Calculated properties

Task: estimate the PBE0-D3(BJ)//ωB97X-D3(BJ) result for gaseous BCl2(OMe) (name: dichloro(methoxy)borane) (remark: not checked against measurements).
Answer: vertical ionization potential 11.15 eV and IE_ad 10.77 eV

Q: What does r²SCAN-D4//ωB97X-D3(BJ) give for gaseous SnMeBr (name: bromo(methyl)tin) (remark: not checked against measurements)?
A: The vertical ionization potential is 8.50 eV, the IE_ad is 8.27 eV, the electron affinity at the fixed neutral geometry is 1.17 eV, the adiabatic electron affinity is 1.35 eV and the vertical detachment energy of the anion is 1.41 eV.

Task: estimate the CCSD(T)//ωB97X-D3(BJ) result for gaseous SeMe(NHMe) (name: methyl(methylamido)selenium) (remark: not checked against measurements).
Answer: vertical ionization potential 8.54 eV and IE_ad 7.61 eV

Q: What does B2GP-PLYP-D3(BJ)//ωB97X-D3(BJ) give for gaseous SeCl(NMe2) (name: chloro(dimethylamido)selenium) (remark: not checked against measurements)?
A: The vertical ionization potential is 8.69 eV, the IE_ad is 8.12 eV, the adiabatic electron affinity for forming the anion as weakly bound fragments is 1.64 eV and the vertical electron detachment energy of the weakly bound anionic fragment complex is 4.12 eV.

Task: estimate the ωB97M-V//ωB97X-D3(BJ) result for gaseous Ir(MeCp)(C2H4) (name: (ethylene)(methylcyclopentadienyl)iridium) (remark: not checked against measurements).
Answer: vertical ionization potential 7.02 eV, IE_ad 6.68 eV, electron affinity at the fixed neutral geometry 0.47 eV, adiabatic electron affinity 0.82 eV and vertical detachment energy of the anion 1.04 eV

Task: estimate the B2GP-PLYP-D3(BJ)//ωB97X-D3(BJ) result for gaseous B(CF3)3 (name: tris(trifluoromethyl)borane).
Answer: vertical ionization potential 13.51 eV

Q: What does r²SCAN-D4//ωB97X-D3(BJ) give for gaseous RhI3 (name: rhodium triiodide) (remark: not checked against measurements; a ground state's spin is unsure)?
A: The vertical ionization potential is 8.29 eV, the ionization energy (adiabatic, cation rearranged) is 8.85 eV and the adiabatic electron affinity is 3.73 eV.

Task: estimate the r²SCAN-D4//ωB97X-D3(BJ) result for gaseous Zr(OMe)4 (name: tetramethoxozirconium) (remark: not checked against measurements).
Answer: vertical ionization potential 8.56 eV and IE_ad 8.66 eV

Q: What does B2GP-PLYP-D3(BJ)//ωB97X-D3(BJ) give for gaseous AlF3(SMe2) (name: (dimethyl sulfide)trifluoroaluminium) (remark: not checked against measurements)?
A: The vertical ionization potential is 11.08 eV, the AIE (cation is a loosely bound fragment complex) is 9.52 eV, the adiabatic electron affinity for forming the anion as weakly bound fragments is 0.90 eV and the vertical electron detachment energy of the weakly bound anionic fragment complex is 4.57 eV.

Task: estimate the PBE0-D3(BJ)//ωB97X-D3(BJ) result for gaseous AlHF2 (name: difluorohydridoaluminium).
Answer: vertical ionization potential 12.99 eV and IE_ad 11.77 eV

Q: What does PBE0-D3(BJ)//ωB97X-D3(BJ) give for gaseous GeI (name: iodogermylidyne radical) (remark: not checked against measurements)?
A: The vertical ionization potential is 7.30 eV, the IE_ad is 7.25 eV and the adiabatic electron affinity is 1.52 eV.

Task: estimate the B2GP-PLYP-D3(BJ)//ωB97X-D3(BJ) result for gaseous CH2F (name: fluoromethyl radical) (remark: not checked against measurements).
Answer: vertical ionization potential 9.50 eV and vertical detachment energy of the anion 0.92 eV

Task: estimate the ωB97M-V//ωB97X-D3(BJ) result for gaseous Mo(C4H6) (name: (butadiene)molybdenum) (remark: not checked against measurements; a ground state's spin is unsure).
Answer: vertical ionization potential 5.99 eV, IE_ad 5.70 eV, electron affinity at the fixed neutral geometry 0.51 eV, adiabatic electron affinity 0.61 eV and vertical detachment energy of the anion 0.76 eV

Task: estimate the PBE0-D3(BJ)//ωB97X-D3(BJ) result for gaseous OsO (name: osmium monoxide) (remark: a ground state's spin is unsure; lacks the spin-orbit correction).
Answer: vertical ionization potential 9.11 eV

Q: What does B2GP-PLYP-D3(BJ)//ωB97X-D3(BJ) give for gaseous NiCpH (name: (cyclopentadienyl)hydridonickel) (remark: not checked against measurements)?
A: The vertical ionization potential is 8.71 eV, the ionization energy (adiabatic, cation rearranged) is 6.48 eV and the vertical detachment energy of the anion is 2.14 eV.

Q: What does PBE0-D3(BJ)//ωB97X-D3(BJ) give for gaseous Ru(acac)(CO) (name: (acetylacetonato)(carbonyl)ruthenium) (remark: not checked against measurements)?
A: The vertical ionization potential is 7.44 eV, the IE_ad is 7.12 eV and the electron affinity at the fixed neutral geometry is 0.98 eV.

Task: estimate the r²SCAN-D4//ωB97X-D3(BJ) result for gaseous Et2O (name: diethyl ether) (remark: this method's mean absolute error is over its lab check's limit).
Answer: vertical ionization potential 9.35 eV

Task: estimate the CCSD(T)//ωB97X-D3(BJ) result for gaseous AlMe2(OSiH3) (name: dimethyl(siloxo)aluminium) (remark: not checked against measurements).
Answer: vertical ionization potential 10.07 eV, IE_ad 9.24 eV, adiabatic electron affinity 0.16 eV and vertical detachment energy of the anion 1.03 eV

Task: estimate the PBE0-D3(BJ)//ωB97X-D3(BJ) result for gaseous TaH2Cl3 (name: trichlorodihydridotantalum) (remark: not checked against measurements).
Answer: vertical ionization potential 10.45 eV, ionization energy (adiabatic, cation rearranged) 8.42 eV, electron affinity at the fixed neutral geometry 1.49 eV, adiabatic electron affinity 1.77 eV and vertical detachment energy of the anion 2.11 eV

Task: estimate the PBE0-D3(BJ)//ωB97X-D3(BJ) result for gaseous GaH2(OH) (name: dihydrido(hydroxo)gallium) (remark: not checked against measurements).
Answer: vertical ionization potential 10.97 eV, IE_ad 10.33 eV, adiabatic electron affinity 0.19 eV and vertical detachment energy of the anion 0.99 eV

Task: estimate the PBE0-D3(BJ)//ωB97X-D3(BJ) result for gaseous Fe(PF3) (name: (trifluorophosphine)iron) (remark: not checked against measurements; a ground state's spin is unsure).
Answer: vertical ionization potential 6.71 eV, IE_ad 6.58 eV, electron affinity at the fixed neutral geometry 0.75 eV and adiabatic electron affinity 0.92 eV